DFT results

compound; space group; theory; result; experimental value
Mn2Sb2O5; C2; r2SCAN+U; density ρ 4.50 g/cm3; -
Ti2Cu3Al; P63/mmc; r2SCAN; "density ρ 6.24 g/cm3; energy above the convex hull of competing phases -3 meV/atom; cohesive energy 4.38 eV/atom; N(EF) 0.56 per eV per atom"; -
SrNi2Si2; I4/mmm; r2SCAN; "density ρ 5.19 g/cm3; energy above the convex hull of competing phases 23 meV/atom; cohesive energy 4.65 eV/atom; N(EF) 0.57 per eV per atom"; -
Pr2SiB5; Cmmm; PBE; "density ρ 5.64 g/cm3; N(EF) 0.24 per eV per atom"; -
Ta2ReIr5B; P4/nmm; r2SCAN; "density ρ 19.86 g/cm3; energy above the convex hull of competing phases 112 meV/atom; cohesive energy 7.83 eV/atom; N(EF) 0.32 per eV per atom"; -
Pd9In; P4/m; PBE; "density ρ 11.31 g/cm3; energy above the convex hull of competing phases 0 meV/atom; cohesive energy 3.76 eV/atom; N(EF) 1.46 per eV per atom"; -
CsLuZn3Se5; R3m; r2SCAN+rVV10; "density ρ 5.83 g/cm3; energy above the convex hull of competing phases 42 meV/atom; cohesive energy 3.66 eV/atom"; -
HgBr2; Pnma; r2SCAN+D4; density ρ 6.17 g/cm3; HgBr2 (rhombic, Cmc21): density = 6.05 g/cm³